DFT results

Ti3Pd2Pt (No. 123)
functional: r2SCAN
B0: 179 GPa

Ir2NbSi (No. 63)
functional: r2SCAN
L*: 80
a* (CIELAB colour): 1
CIE 1976 b* coordinate: 2
C* (CIELAB color): 2

LaRh2PdGa4 (No. 166)
functional: r2SCAN
minimum rhodium–gallium bond distance d_min: 2.54 angstrom
minimum palladium–gallium bond distance d_min: 2.59 angstrom
minimum lanthanum–gallium bond distance d_min: 3.11 angstrom

Fe3Co4Si (No. 139)
functional: r2SCAN
E_form: -0.30 eV/atom